First-principles data

| formula | case | theory | result |
|---|---|---|---|
| [Cu(C2H3O2)2]⁻(aq) | linear, singlet, ligand bound by 2 carboxyl O; ligand, in any protonation state: acetate | B3LYP-D4/C-PCM with no outer waters | Cu–O(carboxyl) bond length 1.879 Å |
| aqueous species Cu(C3H2O4)2(H2O)²⁻ | square pyramidal, doublet, ligand bound by 4 carboxyl O; ligand, in any protonation state: malonate | B3LYP-D4/C-PCM with no outer waters | Cu–O(carboxyl) bond length 1.975 Å; length of the Cu–O(aqua) bond 2.374 Å |